Formula; Case; Functional; Remark; Quadrupole coupling C_Q of ⁷¹Ga [MHz]; Field-gradient asymmetry η
a-InGaZnO4 (cooling rate 3 K/ps); "Ga atom (bonded to 4 O; 3.49 Å from the defect) at interstitial H (charge -1; as a hydroxyl; nearest metals In at 2.5 Å, Zn at 2.6 Å, In at 2.6 Å, Ga at 2.8 Å and Zn at 2.8 Å)"; r²SCAN; "such values missed their lab check; a learned potential made the glass; it may ionize in a larger cell; metals trap two of the electrons, and in HSE06 such forms are almost never as stable as charge +1"; 14.9; 0.53